Computed values

Compound & System & Functional & Remark & Result \\
\hline
Fe atom dissolved interstitially in amorphous HfO$_{2}$ & total cell charge +2, mean over cells of the lowest-energy site & DFT (r2SCAN) & a learned potential made the glass & Bader charge of Fe 1.39 e; net spin moment 4 μB \\
α-cristobalite SiO2(101) with 4.9 single silanols per nm² & Fe atom (in C4FeO4; bonded to 4 C, and to O of the surface) of the adsorbed product of the step Fe(CO)5 → Fe(CO)4* + CO, coverage 0.61 per nm² & r2SCAN on r2SCAN+rVV10 geometries & the product may have lower forms; less sure, as electrons probably drifted into a level that the hole pulls down & Bader charge of Fe (with the core hole, counting its charge) 0.77 e; adsorbate's gain of Bader electrons with the core hole (which overstates the charge transfer) 0.10 \\